Relaxed structures from a DFT study of one HCl molecule in amorphous GeS2

They can include metastable forms, forms that only their symmetry keeps from distorting, and reference structures, such as a clean host or a free molecule. Many lattices were held, and may come from another functional. Learned potentials proposed many of the starting structures, and made any amorphous part.

A cell of the film with one added HCl (1 Cl, 34 Ge, 1 H and 68 S atoms), relaxed in r2SCAN+rVV10:
104
Lattice="13.929 0.1517 0.3745 0.147 13.489 0.2666 0.3714 0.2651 14.7419" pbc="T T T"
S 8.249 0.508 0.292
Ge 8.738 6.357 0.499
Ge 6.254 1.286 0.679
S 1.335 10.83 0.939
S 12.049 2.164 1.039
S 3.097 2.814 0.967
S 10.059 7.842 1.526
S 4.694 5.807 1.692
Ge 2.652 6.695 1.785
H 9.014 1.29 2.187
S 13.17 8.38 2.171
S 8.26 5.101 2.284
S 1.114 0.767 2.631
Ge 0.928 9.427 2.616
S 1.281 5.182 2.688
S 5.851 1.785 2.817
S 11.939 12.629 2.829
Ge 12.834 1.102 2.86
S 11.826 5.03 2.877
Ge 9.98 6.259 3.108
S 2.827 8.402 3.201
Cl 9.398 1.868 3.304
S 7.152 8.766 3.336
Ge 13.371 6.525 3.377
S 4.857 11.674 4.146
S 8.148 12.359 4.132
S 10.742 9.822 4.275
Ge 6.199 13.457 4.317
S 6.022 7.439 4.431
S 3.214 3.028 4.478
S 0.479 10.562 4.498
Ge 6.817 10.627 4.511
Ge 12.302 11.367 4.615
Ge 1.499 1.633 4.651
S 12.137 1.852 4.88
S 9.613 6.76 5.253
S 13.317 7.161 5.514
S 13.657 3.037 5.555
Ge 11.331 8.141 5.592
S 5.891 0.963 6.063
S 2.235 13.306 6.066
S 5.525 4.686 6.213
Ge 3.471 3.852 6.523
S 11.743 12.409 6.531
Ge 6.229 8.086 6.596
S 7.237 10.047 6.635
S 1.973 5.492 6.81
Ge 3.882 0.511 6.921
S 4.109 8.6 7.155
S 11.295 8.602 7.771
S 9.554 3.86 7.851
Ge 11.615 10.774 8.029
S 3.272 2.311 8.123
Ge 3.092 6.911 8.143
S 7.439 6.91 8.082
Ge 6.088 5.158 8.312
S 4.541 12.131 8.268
S 8.321 0.428 9.058
S 13.687 10.817 9.107
S 11.947 0.756 9.331
S 12.7 4.446 9.319
S 1.469 7.931 9.32
Ge 8.485 2.613 9.372
S 4.34 5.741 9.546
S 6.432 3.405 9.641
S 10.08 11 9.58
Ge 10.541 4.58 9.73
Ge 13.716 12.856 9.741
Ge 3.15 11.801 9.969
S 1.586 13.474 10.249
S 1.679 4.538 10.42
S 9.817 6.584 10.358
Ge 10.247 13.075 10.409
Ge 2.555 9.448 10.56
S 4.569 8.665 10.973
S 9.769 3.013 11.138
Ge 13.478 4.594 11.414
S 7.472 10.146 11.65
S 4.411 12.32 11.759
S 3.725 2.205 12.074
Ge 5.323 10.333 12.232
S 12.852 2.637 12.342
S 13.036 6.611 12.266
Ge 2.674 4.15 12.354
Ge 10.815 6.776 12.353
S 1.362 9.983 12.393
S 10.488 13.021 12.553
S 4.296 5.567 12.89
S 10.633 8.924 12.905
Ge 8.209 12.845 13.417
Ge 8.512 9.403 13.511
S 10.148 5.254 13.834
S 1.098 4.386 13.931
S 1.379 0.578 14.073
Ge 3.436 1.487 14.151
Ge 14.029 2.562 14.246
S 7.4 7.59 14.208
Ge 2.626 9.651 14.229
S 6.783 3.544 14.389
S 4.843 10 14.375
S 2.147 7.52 14.56
Ge 4.857 4.546 14.804
S 8.618 11.042 14.931
S 5.211 13.561 14.94

A cell of the film with one added HCl (1 Cl, 34 Ge, 1 H and 68 S atoms), relaxed in r2SCAN+rVV10:
104
Lattice="14.9965 0.2922 0.1177 0.3114 13.8391 -0.1146 0.1406 -0.1104 13.7035" pbc="T T T"
S 12.028 0.344 0.257
Ge 11.624 5.278 0.331
S 3.244 3.683 0.494
S 12.565 10.421 0.538
Ge 1.642 1.677 0.59
S 1.543 10.022 0.64
S 8.636 1.847 0.925
S 6.103 5.742 0.853
S 9.571 5.502 1.109
S 3.047 13.847 1.237
Ge 14.892 4.895 1.479
Ge 12.445 12.412 1.462
Ge 10.482 0.929 1.753
S 14.956 2.702 1.928
Ge 4.822 4.346 2.013
S 12.916 5.589 2.149
Ge 9.324 3.57 2.17
S 4.743 8.904 2.34
S 14.431 12.636 2.481
S 5.242 2.253 2.64
S 1.426 5.638 2.612
Ge 5.862 7.017 2.684
S 10.608 12.786 2.662
S 5.961 12.264 2.79
S 14.266 8.858 2.91
S 8.22 9.303 2.85
S 11.129 2.619 3.06
Ge 6.231 10.163 3.413
S 7.796 7.495 3.735
S 8.001 4.314 3.784
S 4.543 5.604 3.824
Ge 14.345 10.894 3.864
Ge 0.324 7.018 3.99
Ge 6.71 2.596 4.288
S 7.862 0.718 4.52
Ge 6.56 13.068 4.793
S 12.419 11.16 4.92
S 1.119 11.091 4.954
S 12.109 7.323 5.184
S 2.025 7.608 5.301
S 13.834 6.323 5.517
S 6.032 10.073 5.646
S 4.678 13.712 5.801
S 7.545 11.435 5.948
S 5.9 3.313 6.236
Ge 12.404 9.333 6.179
S 1.373 1.305 6.307
Ge 1.09 9.345 6.32
S 9.511 3.009 6.475
S 12.907 2.49 6.613
S 10.424 9.875 7.05
S 2.838 4.509 7.255
Ge 7.572 2.613 7.534
S 9.393 6.339 7.496
S 14.174 9.257 7.567
S 2.619 10.15 7.693
Ge 14.584 1.569 7.788
Ge 11.081 2.27 7.861
Ge 5.113 0.078 8.019
Ge 2.26 2.478 7.989
S 14.461 13.261 8.117
S 7.305 0.495 8.174
S 10.507 0.223 8.449
Ge 9.892 8.284 8.479
S 4.625 7.213 8.931
S 5.314 11.977 9.014
S 3.924 1.557 9.18
Ge 3.046 5.647 9.154
S 0.444 2.541 9.289
Ge 9.272 5.054 9.312
Ge 2.901 8.599 9.262
S 7.43 3.825 9.386
S 1.309 7.03 9.449
S 7.954 8.878 9.365
S 11.206 3.846 9.531
Ge 12.659 13.474 9.479
S 11.651 7.958 9.793
S 12.38 11.445 10.224
Ge 14.782 11.184 10.288
S 12.91 1.366 10.822
S 3.3 4.174 10.811
S 8.621 12.31 10.76
S 3.046 9.988 10.994
Ge 6.373 12.349 10.993
Ge 8.277 10.144 11.178
S 9.024 5.878 11.375
Ge 10.869 2.307 11.573
Ge 10.55 7.484 11.647
S 14.855 8.912 11.952
S 6.219 10.321 11.977
S 1.758 1.306 12.169
H 6.178 2.03 12.319
S 15.025 12.517 12.282
S 5.302 0.123 12.354
Ge 2.023 8.728 12.505
Cl 6.632 3.246 12.569
Ge 3.314 13.129 12.58
Ge 2.542 5.105 12.698
S 9.643 9.244 12.665
S 0.347 4.925 12.863
S 12.437 3.398 12.971
S 3.481 7.09 12.966
S 12.223 7.084 13.017
Ge 14.746 10.678 13.408

A cell of the film with one added HCl (1 Cl, 34 Ge, 1 H and 68 S atoms), relaxed in r2SCAN+rVV10:
104
Lattice="14.9965 0.2922 0.1177 0.3114 13.8391 -0.1146 0.1406 -0.1104 13.7035" pbc="T T T"
Cl 8.84 12.515 0.186
S 12.028 0.437 0.373
S 3.343 3.678 0.423
Ge 11.65 5.314 0.355
Ge 1.744 1.675 0.543
S 12.509 10.506 0.615
S 1.52 10.028 0.689
S 6.213 5.614 0.771
S 8.65 1.996 1.047
S 9.644 5.627 1.218
S 2.908 0.052 1.296
Ge 14.951 4.87 1.456
Ge 12.448 12.5 1.569
Ge 10.501 1.05 1.878
S 15.053 2.677 1.898
Ge 4.836 4.387 2.011
S 4.958 8.946 2.04
S 12.994 5.599 2.136
Ge 9.354 3.708 2.288
Ge 6.003 7.043 2.514
S 14.473 12.62 2.529
S 1.472 5.63 2.593
S 6.044 12.323 2.69
S 5.202 2.326 2.754
S 8.372 9.361 2.779
S 14.244 8.82 2.917
S 10.748 12.975 2.927
S 11.157 2.753 3.166
Ge 6.351 10.208 3.249
S 7.9 7.548 3.625
S 4.6 5.774 3.725
S 8 4.415 3.899
Ge 14.324 10.854 3.879
Ge 0.339 6.988 3.975
Ge 6.702 2.684 4.369
S 7.84 0.787 4.548
Ge 6.549 13.099 4.728
S 12.378 11.075 4.92
S 1.069 11.058 5.003
S 12.118 7.205 5.186
S 2.019 7.6 5.305
S 13.874 6.259 5.508
S 6.037 10.067 5.471
S 4.645 13.727 5.713
S 7.511 11.443 5.875
Ge 12.366 9.232 6.162
S 1.307 1.293 6.282
S 5.886 3.363 6.334
Ge 1.037 9.3 6.349
S 12.852 2.479 6.645
S 9.458 2.987 6.564
S 10.351 9.739 6.993
S 2.759 4.511 7.23
S 9.317 6.204 7.54
Ge 7.526 2.579 7.626
S 14.116 9.192 7.579
S 2.534 10.134 7.733
Ge 14.539 1.544 7.791
Ge 5.046 0.048 7.947
Ge 11.05 2.249 7.92
Ge 2.211 2.465 7.956
S 7.242 0.435 8.133
S 14.419 13.241 8.134
S 10.477 0.209 8.524
Ge 9.832 8.176 8.459
S 4.566 7.217 8.898
S 5.235 11.931 8.913
S 3.886 1.538 9.123
Ge 3.002 5.64 9.131
S 0.415 2.517 9.284
Ge 2.844 8.588 9.297
S 7.879 8.747 9.336
Ge 9.241 4.975 9.4
S 1.265 7.007 9.503
Ge 12.644 13.456 9.529
S 7.442 3.678 9.56
S 11.199 3.812 9.598
S 11.599 7.888 9.768
S 12.357 11.432 10.281
Ge 14.762 11.171 10.357
S 8.577 12.203 10.494
S 3.335 4.176 10.783
S 12.92 1.341 10.873
Ge 6.324 12.345 10.862
S 3.005 9.986 11.021
Ge 8.212 10.066 11.094
S 9.01 5.835 11.446
Ge 10.882 2.269 11.631
Ge 10.523 7.465 11.65
S 6.185 10.354 11.931
S 14.81 8.935 12.019
S 5.385 0.237 12.114
S 1.833 1.291 12.126
S 15.017 12.527 12.33
Ge 3.481 13.163 12.519
Ge 1.988 8.742 12.551
S 9.607 9.251 12.607
H 8.874 12.497 12.574
Ge 2.571 5.107 12.668
S 0.382 4.901 12.84
S 12.436 3.42 13.002
S 3.471 7.103 12.966
S 12.215 7.116 13.014
Ge 14.708 10.71 13.48

A cell of the film with one added HCl (1 Cl, 34 Ge, 1 H and 68 S atoms), relaxed in r2SCAN+rVV10:
104
Lattice="14.9965 0.2922 0.1177 0.3114 13.8391 -0.1146 0.1406 -0.1104 13.7035" pbc="T T T"
S 11.951 0.332 0.241
S 3.335 3.686 0.419
Ge 11.653 5.23 0.371
S 12.54 10.397 0.497
Ge 1.764 1.684 0.575
S 1.533 9.971 0.646
S 6.21 5.59 0.781
S 8.549 1.921 0.931
S 9.635 5.506 1.218
S 2.923 0.052 1.316
Ge 12.358 12.38 1.428
Ge 14.943 4.862 1.493
Ge 10.377 0.902 1.717
S 0.073 2.377 1.811
Ge 4.829 4.365 2.021
S 4.993 8.92 2.072
Ge 9.307 3.571 2.24
S 12.957 5.497 2.188
Ge 6.022 7.007 2.534
S 14.314 12.62 2.5
S 1.459 5.649 2.611
S 10.478 12.732 2.575
S 6.089 12.276 2.731
S 5.168 2.293 2.76
S 14.217 8.83 2.902
S 8.401 9.314 2.865
S 11.067 2.52 3.096
Ge 6.374 10.16 3.309
S 4.605 5.746 3.74
S 7.914 7.485 3.665
S 7.993 4.335 3.853
Ge 14.251 10.86 3.871
Ge 0.326 7.022 3.981
Ge 6.676 2.637 4.373
S 7.853 0.766 4.566
Ge 6.586 13.061 4.772
S 1.024 11.102 4.948
S 12.313 11.075 4.917
S 12.125 7.24 5.248
S 2.032 7.657 5.27
S 13.893 6.308 5.546
S 6.064 10.04 5.533
S 4.689 13.677 5.776
S 7.551 11.409 5.921
S 1.322 1.332 6.227
Ge 12.365 9.272 6.22
S 5.86 3.353 6.32
Ge 1.076 9.364 6.329
S 9.442 3.055 6.586
S 12.863 2.599 6.708
S 10.372 9.799 7.09
S 2.648 4.533 7.235
Ge 7.506 2.631 7.642
S 9.347 6.302 7.642
S 14.162 9.257 7.585
S 2.642 10.208 7.649
Ge 14.544 1.512 7.722
Ge 11.027 2.261 7.928
Ge 2.246 2.446 7.937
Ge 5.115 0.042 8.002
S 14.397 13.216 7.996
S 7.298 0.482 8.177
S 10.494 0.178 8.42
Ge 9.816 8.275 8.589
S 4.648 7.21 8.858
S 5.34 11.976 9.045
S 3.956 1.594 9.103
Ge 3.002 5.706 9.104
H 14.456 4.45 9.23
Cl 13.825 5.602 9.206
Ge 2.983 8.67 9.229
S 0.488 2.291 9.325
S 1.347 7.175 9.407
Ge 12.657 13.437 9.434
S 7.313 3.802 9.531
Ge 9.176 5.017 9.454
S 7.881 8.881 9.476
S 11.06 3.746 9.669
S 11.565 8.046 9.919
S 12.412 11.425 10.226
Ge 14.822 11.192 10.314
S 3.225 4.199 10.745
S 8.688 12.304 10.746
S 12.907 1.334 10.781
S 3.113 10.029 10.994
Ge 6.441 12.462 11
Ge 8.257 10.174 11.267
S 8.98 5.863 11.508
Ge 10.863 2.171 11.652
Ge 10.501 7.485 11.765
S 14.862 8.949 11.91
S 6.234 10.497 12.107
S 5.407 0.372 12.173
S 1.843 1.308 12.155
S 15.047 12.521 12.317
Ge 2.039 8.758 12.464
Ge 3.541 13.212 12.528
Ge 2.539 5.12 12.667
S 9.542 9.214 12.797
S 0.351 4.925 12.879
S 3.495 7.099 12.893
S 12.443 3.365 12.974
S 12.211 7.067 13.089
Ge 14.743 10.676 13.42

A cell of the film with one added HCl (1 Cl, 34 Ge, 1 H and 68 S atoms), relaxed in r2SCAN+rVV10:
104
Lattice="14.9965 0.2922 0.1177 0.3114 13.8391 -0.1146 0.1406 -0.1104 13.7035" pbc="T T T"
S 12.084 0.392 0.248
Ge 11.66 5.331 0.314
S 3.339 3.672 0.444
S 12.582 10.454 0.528
Ge 1.724 1.689 0.589
S 6.229 5.644 0.735
S 1.586 10.082 0.667
S 8.705 1.992 0.916
S 9.658 5.6 1.19
S 2.866 0.079 1.395
Ge 14.936 4.916 1.391
Ge 12.448 12.448 1.442
Ge 10.532 1.002 1.726
S 14.987 2.74 1.861
Ge 4.926 4.322 1.961
S 12.988 5.637 2.099
S 4.905 8.907 2.124
Ge 9.412 3.657 2.228
S 5.519 2.255 2.507
S 1.444 5.777 2.491
Ge 5.995 7.009 2.521
S 14.399 12.666 2.526
S 10.586 12.845 2.598
S 6.01 12.287 2.737
S 8.333 9.353 2.824
S 14.227 8.882 2.893
S 11.201 2.649 3.081
Ge 6.307 10.173 3.313
S 7.891 7.516 3.632
H 2.012 4.097 3.686
S 4.655 5.657 3.711
S 8.102 4.363 3.868
Ge 14.277 10.906 3.879
Ge 0.297 7.054 3.964
Cl 2.611 3.022 4.159
Ge 6.795 2.627 4.292
S 7.891 0.712 4.55
Ge 6.549 13.08 4.765
S 12.322 11.108 4.9
S 1.024 11.097 5.009
S 12.079 7.247 5.146
S 1.991 7.624 5.288
S 13.834 6.295 5.47
S 6.015 10.046 5.537
S 4.654 13.711 5.767
S 7.498 11.42 5.919
Ge 12.328 9.267 6.148
S 5.896 3.319 6.221
Ge 1.015 9.328 6.343
S 1.309 1.08 6.485
S 9.479 3 6.548
S 12.889 2.388 6.72
S 10.329 9.793 6.996
S 2.738 4.46 7.249
S 9.248 6.295 7.537
Ge 7.522 2.587 7.574
S 14.086 9.195 7.554
S 2.506 10.142 7.744
Ge 11.038 2.246 7.935
Ge 5.064 0.048 8.004
Ge 14.532 1.47 7.956
Ge 2.21 2.418 8.026
S 7.257 0.458 8.15
S 14.351 13.163 8.261
S 10.409 0.22 8.54
Ge 9.783 8.254 8.48
S 4.555 7.2 8.84
S 5.279 11.972 9.033
Ge 3.004 5.616 9.124
S 3.946 1.584 9.166
Ge 2.845 8.57 9.287
S 0.424 2.507 9.378
Ge 9.196 5.026 9.367
S 7.868 8.876 9.397
S 7.392 3.735 9.485
S 1.273 6.985 9.515
S 11.166 3.868 9.563
Ge 12.531 13.437 9.588
S 11.561 7.932 9.763
Ge 14.675 11.168 10.285
S 12.261 11.419 10.348
S 8.622 12.313 10.716
S 12.848 1.363 10.85
S 3.396 4.187 10.799
S 3.054 9.967 11.002
Ge 6.376 12.427 10.996
Ge 8.236 10.17 11.188
S 8.972 5.872 11.423
Ge 10.835 2.357 11.604
Ge 10.498 7.491 11.645
S 6.21 10.425 12.045
S 14.904 8.842 12.059
S 5.369 0.301 12.242
S 1.824 1.262 12.18
S 15.043 12.496 12.242
Ge 2.068 8.734 12.561
Ge 3.499 13.166 12.617
Ge 2.618 5.115 12.672
S 9.605 9.251 12.668
S 0.419 4.921 12.787
S 12.439 3.431 12.972
S 3.536 7.098 13.013
S 12.227 7.115 12.954
Ge 14.783 10.675 13.41

A cell of the film with one added HCl (1 Cl, 34 Ge, 1 H and 68 S atoms), relaxed in r2SCAN+rVV10:
104
Lattice="14.9965 0.2922 0.1177 0.3114 13.8391 -0.1146 0.1406 -0.1104 13.7035" pbc="T T T"
S 11.979 0.349 0.212
Ge 11.579 5.304 0.327
Ge 1.621 1.681 0.52
S 3.21 3.607 0.478
S 12.638 10.441 0.561
S 1.597 10.066 0.653
S 8.545 1.864 0.886
S 6 5.445 0.879
H 7.718 8.758 0.898
S 9.521 5.485 1.111
S 3.075 13.868 1.133
Ge 12.444 12.441 1.449
Ge 14.853 4.881 1.477
Ge 10.405 0.917 1.685
S 14.921 2.678 1.872
Ge 4.677 4.203 2.139
S 12.878 5.583 2.148
Ge 9.261 3.554 2.163
S 4.689 8.806 2.325
S 14.409 12.687 2.508
S 1.387 5.604 2.637
Ge 5.817 6.895 2.598
S 10.561 12.77 2.598
S 5.891 12.197 2.808
S 5.067 2.142 2.853
S 14.278 8.871 2.903
S 8.166 9.292 2.906
S 11.054 2.576 3.033
Ge 6.121 10.092 3.437
S 7.775 7.402 3.622
S 7.927 4.272 3.787
S 4.494 5.589 3.864
Ge 14.342 10.912 3.859
Ge 0.319 7.031 3.999
Ge 6.646 2.566 4.377
S 7.808 0.681 4.549
Ge 6.502 13.026 4.806
S 12.411 11.163 4.908
S 1.115 11.109 4.957
S 12.106 7.335 5.221
S 2.025 7.629 5.305
S 13.839 6.344 5.538
S 5.968 10.011 5.672
S 4.635 13.706 5.809
S 7.483 11.377 5.949
S 1.334 1.418 6.228
Ge 12.404 9.353 6.196
S 5.889 3.362 6.321
Ge 1.092 9.366 6.332
S 9.453 3.085 6.506
S 12.866 2.602 6.576
S 10.423 9.91 7.051
S 2.852 4.575 7.256
S 9.217 6.41 7.534
Ge 7.556 2.658 7.62
S 14.177 9.293 7.583
Ge 14.554 1.663 7.72
S 2.616 10.172 7.717
Ge 11.066 2.373 7.853
Ge 2.235 2.54 7.938
Ge 5.077 0.109 8.023
S 14.448 13.354 8.047
S 7.273 0.527 8.165
S 10.504 0.32 8.434
Ge 9.868 8.333 8.488
S 4.653 7.233 8.93
S 5.34 12.047 9.067
S 3.84 1.566 9.16
S 0.413 2.624 9.229
Ge 3.071 5.675 9.175
Ge 2.936 8.624 9.286
Ge 9.249 5.138 9.361
S 7.972 9.032 9.404
Ge 12.668 13.553 9.434
S 7.473 3.802 9.533
S 11.211 3.956 9.521
S 1.34 7.06 9.489
S 11.668 7.865 9.706
S 12.422 11.527 10.195
Ge 14.821 11.288 10.294
S 8.683 12.555 10.667
S 12.919 1.434 10.795
S 3.311 4.191 10.831
S 3.16 9.981 11.034
Ge 6.441 12.598 11
Ge 8.383 10.399 11.128
S 9.001 6.037 11.392
Ge 10.874 2.366 11.521
Ge 10.581 7.614 11.619
S 14.911 8.969 11.953
S 1.733 1.35 12.092
S 6.378 10.616 12.072
S 5.338 0.466 12.192
S 15.058 12.582 12.31
S 10.014 9.63 12.405
Ge 3.461 13.264 12.443
Ge 2.076 8.75 12.528
Ge 2.527 5.108 12.72
S 12.418 3.449 12.948
S 0.33 4.968 12.874
S 3.493 7.076 13.027
S 12.167 7.158 13.08
Ge 14.808 10.729 13.412
Cl 7.38 7.925 13.598

A cell of the film with one added HCl (1 Cl, 34 Ge, 1 H and 68 S atoms), relaxed in r2SCAN+rVV10:
104
Lattice="14.9965 0.2922 0.1177 0.3114 13.8391 -0.1146 0.1406 -0.1104 13.7035" pbc="T T T"
S 12.04 0.372 0.318
Ge 11.616 5.283 0.33
S 3.292 3.622 0.42
Ge 1.681 1.648 0.515
S 12.549 10.463 0.608
S 1.542 10.014 0.665
Cl 8.456 12.072 0.662
S 6.145 5.562 0.808
S 8.653 1.9 1.004
S 3.128 13.839 1.139
S 9.592 5.56 1.174
Ge 14.908 4.852 1.445
Ge 12.493 12.46 1.548
Ge 10.53 1.001 1.83
S 14.991 2.654 1.869
Ge 4.793 4.279 2.019
S 12.95 5.587 2.117
Ge 9.333 3.631 2.236
S 4.787 8.809 2.207
S 14.504 12.598 2.525
S 1.445 5.582 2.59
Ge 5.916 6.934 2.594
S 5.198 2.204 2.692
S 8.212 9.296 2.792
S 14.266 8.796 2.909
S 5.691 12.18 2.861
S 10.765 12.925 2.872
S 11.159 2.714 3.111
Ge 6.193 10.091 3.375
S 7.819 7.474 3.667
S 4.556 5.6 3.784
S 7.972 4.297 3.855
Ge 14.349 10.829 3.873
Ge 0.338 6.956 3.976
Ge 6.677 2.56 4.326
S 7.762 0.632 4.519
Ge 6.434 13 4.803
S 12.407 11.06 4.914
S 1.103 11.021 4.989
S 12.114 7.196 5.184
S 2.026 7.551 5.306
S 13.864 6.234 5.501
S 6.008 9.941 5.613
S 4.571 13.668 5.825
S 7.459 11.363 5.924
Ge 12.381 9.218 6.161
S 1.29 1.288 6.291
S 5.854 3.281 6.276
Ge 1.062 9.267 6.342
S 9.42 2.943 6.52
S 12.829 2.461 6.62
S 10.367 9.746 6.982
S 2.779 4.48 7.238
S 9.234 6.235 7.512
Ge 7.494 2.545 7.596
S 14.137 9.168 7.572
S 2.56 10.105 7.727
Ge 14.514 1.546 7.788
Ge 11.018 2.223 7.881
Ge 5.332 13.866 7.914
Ge 2.193 2.45 7.972
S 14.407 13.238 8.128
S 7.221 0.414 8.157
Ge 9.816 8.187 8.442
S 10.454 0.178 8.476
S 4.594 7.177 8.887
S 5.244 11.929 9.023
Ge 3.02 5.613 9.135
S 3.841 1.518 9.179
S 0.378 2.532 9.275
Ge 2.881 8.559 9.288
Ge 9.191 4.98 9.355
S 7.894 8.813 9.357
S 7.385 3.693 9.504
S 11.149 3.809 9.543
S 1.291 6.99 9.496
Ge 12.612 13.435 9.5
S 11.595 7.832 9.719
Ge 14.764 11.174 10.326
S 12.357 11.407 10.255
S 8.627 12.276 10.573
S 12.864 1.33 10.841
S 3.328 4.153 10.794
Ge 6.394 12.408 10.927
S 3.067 9.942 11.02
Ge 8.289 10.141 11.106
S 8.977 5.836 11.406
Ge 10.829 2.278 11.588
Ge 10.519 7.441 11.608
S 14.839 8.908 11.994
S 6.28 10.421 12.039
S 1.787 1.289 12.093
S 5.38 0.274 12.18
S 15.021 12.508 12.311
Ge 2.012 8.712 12.535
Ge 3.457 13.17 12.463
S 9.685 9.254 12.58
Ge 2.546 5.079 12.673
S 0.355 4.893 12.832
S 12.396 3.385 12.979
S 3.467 7.061 12.993
S 12.205 7.071 12.976
Ge 14.734 10.679 13.45
H 7.593 11.554 13.634

A cell of the film (34 Ge and 68 S atoms), relaxed in r2SCAN+rVV10:
102
Lattice="14.9965 0.2922 0.1177 0.3114 13.8391 -0.1146 0.1406 -0.1104 13.7035" pbc="T T T"
S 11.94 0.334 0.216
S 3.328 3.663 0.434
Ge 11.652 5.261 0.376
Ge 1.73 1.657 0.54
S 12.543 10.405 0.489
S 1.536 9.995 0.651
S 6.196 5.58 0.792
S 8.556 1.937 0.91
S 9.63 5.53 1.218
S 3.196 13.859 1.155
Ge 12.354 12.391 1.412
Ge 14.944 4.854 1.479
Ge 10.381 0.917 1.7
S 15.052 2.659 1.909
Ge 4.824 4.342 2.03
S 4.95 8.903 2.087
Ge 9.308 3.583 2.224
S 12.968 5.516 2.181
Ge 5.992 6.995 2.546
S 14.313 12.625 2.482
S 1.446 5.63 2.623
S 10.478 12.748 2.564
S 6.06 12.271 2.728
S 5.169 2.276 2.777
S 8.363 9.309 2.849
S 14.207 8.823 2.887
S 11.074 2.537 3.074
Ge 6.339 10.155 3.306
S 7.888 7.483 3.665
S 7.994 4.329 3.847
S 4.592 5.72 3.752
Ge 14.242 10.861 3.844
Ge 0.302 7.011 3.975
Ge 6.689 2.625 4.379
S 7.853 0.746 4.558
Ge 6.568 13.056 4.767
S 1.005 11.1 4.939
S 12.303 11.083 4.889
S 12.091 7.253 5.219
S 1.998 7.646 5.275
S 13.849 6.309 5.537
S 6.033 10.036 5.529
S 4.677 13.693 5.767
S 7.526 11.399 5.913
Ge 12.341 9.283 6.193
S 1.33 1.323 6.258
S 5.9 3.348 6.339
Ge 1.03 9.358 6.309
S 12.868 2.536 6.629
S 9.469 3.047 6.563
S 10.364 9.819 7.084
S 2.806 4.519 7.219
Ge 7.552 2.602 7.638
S 9.298 6.316 7.605
S 14.123 9.262 7.569
S 2.554 10.175 7.684
Ge 14.558 1.585 7.762
Ge 11.07 2.306 7.909
Ge 2.243 2.476 7.941
Ge 5.095 0.045 7.998
S 14.43 13.28 8.085
S 7.287 0.462 8.172
S 10.491 0.262 8.5
Ge 9.828 8.27 8.561
S 4.59 7.234 8.862
S 5.334 11.964 9.021
S 3.889 1.533 9.135
Ge 3.027 5.658 9.116
Ge 2.869 8.612 9.239
S 0.44 2.544 9.26
Ge 9.245 5.034 9.425
S 1.288 7.032 9.442
S 7.901 8.873 9.465
Ge 12.662 13.492 9.487
S 7.455 3.722 9.564
S 11.216 3.877 9.585
S 11.597 7.969 9.865
S 12.392 11.466 10.242
Ge 14.797 11.216 10.309
S 8.671 12.312 10.74
S 12.943 1.378 10.826
S 3.319 4.186 10.773
S 3.064 9.984 10.982
Ge 6.42 12.445 10.981
Ge 8.26 10.179 11.246
S 9.011 5.866 11.482
Ge 10.901 2.298 11.583
Ge 10.523 7.493 11.735
S 14.859 8.931 11.937
S 1.818 1.318 12.117
S 6.225 10.47 12.075
S 5.388 0.349 12.164
S 15.048 12.531 12.311
Ge 2.027 8.734 12.496
Ge 3.508 13.207 12.472
Ge 2.569 5.102 12.674
S 9.588 9.24 12.753
S 0.377 4.911 12.866
S 3.494 7.092 12.945
S 12.452 3.388 13.002
S 12.223 7.084 13.074
Ge 14.748 10.685 13.414

A cell of the film with one added HCl (1 Cl, 34 Ge, 1 H and 68 S atoms), relaxed in r2SCAN+rVV10:
104
Lattice="14.6854 0.0583 -0.0755 0.0581 14.6414 -0.42 -0.0757 -0.42 13.9816" pbc="T T T"
S 0.461 10.19 -0.108
Ge 13.616 11.812 -0.142
S 7.709 11.029 0.518
S 9.898 13.981 0.479
S 8.124 5.975 0.575
Ge 7.67 13.235 0.574
S 14.601 13.606 0.72
Ge 1.645 7.306 0.789
Ge 7.417 3.887 0.937
S 3.137 8.968 1.009
S 11.874 10.909 0.975
S 9.297 2.928 1.752
S 2.28 5.445 1.883
S 14.459 7.709 1.858
Ge 10.972 12.575 2.049
S 3.252 12.222 2.052
S 5.616 3.796 2.244
S 7.103 14.543 2.283
Ge 9.026 0.879 2.521
S 5.648 7.554 2.473
Ge 1.164 12.86 2.516
Ge 7.761 6.926 2.566
Ge 8.113 10.525 2.665
S 9.216 8.602 2.759
Ge 2.533 10.217 2.758
Ge 0.489 5.91 3.144
S 12.27 13.966 3.143
S 13.768 4.282 3.443
S 0.475 10.897 3.356
S 9.57 11.914 3.621
S 6.276 10.971 3.807
S 0.908 0.164 4.034
S 4.678 14.228 3.979
Ge 6.501 4.281 4.229
S 8.35 5.514 4.189
Cl 12.451 8.298 4.213
Ge 5.44 8.935 4.215
Ge 10.537 0.553 4.426
H 13.572 7.827 4.705
S 3.293 9.316 4.662
S 11.407 2.467 5.075
S 7.264 2.398 5.166
Ge 2.718 0.313 5.298
S 0.741 6.496 5.322
S 4.878 5.254 5.428
Ge 5.373 1.294 5.641
Ge 14.062 4.785 5.61
S 3.439 2.413 5.702
S 6.61 8.484 6.024
S 9.661 -0.094 6.371
S 12.034 11.596 6.419
S 12.121 5.301 6.54
S 0.339 2.949 6.581
S 10.333 8.297 6.612
Ge 6.134 6.446 6.825
S 2.313 13.924 6.775
Ge 11.181 1.416 7.075
Ge 12.492 9.318 7.149
S 13.114 0.381 7.446
S 8.082 5.594 7.476
S 4.843 11.516 7.526
S 6.013 0.406 7.564
Ge 4.37 13.711 7.677
S 8.751 11.181 7.791
Ge 12.582 13.031 7.934
Ge 9.601 9.209 8.416
S 3.094 10.924 8.43
S 10.323 2.808 8.552
Ge 11.928 4.418 8.603
Ge 0.687 3.369 8.748
S 14.657 12.796 8.844
S 5.242 6.716 8.859
S 2.206 5.002 9.015
S 14.136 6.894 9.05
Ge 7.405 6.436 9.42
S 11.573 9.611 9.473
Ge 9.25 12.467 9.498
S 11.063 13.732 9.458
S 1.677 1.543 9.601
S 7.474 13.816 9.682
S 10.751 5.898 9.785
S 5.19 2.93 9.884
S 13.502 3.509 9.861
S 4.128 14.06 9.882
Ge 12.358 7.429 10.037
S 8.284 8.378 10.042
S 0.313 9.494 10.233
Ge 3.566 11.962 10.382
Ge 3.332 3.946 10.626
Ge 0.111 11.638 10.827
S 5.357 10.81 11.115
S 7.91 5.136 11.158
Ge 6.928 12.365 11.269
S 1.927 2.42 11.455
S 8.948 11.413 11.483
Ge 6.073 4.014 11.604
S 12.908 12.15 11.878
S 1.976 12.29 11.917
Ge 14.606 8.474 12.084
S 4.292 5.228 12.206
S 12.508 7.798 12.257
S 1.316 6.68 12.555
S 6.37 13.686 12.999
S 6.758 2.439 13.051
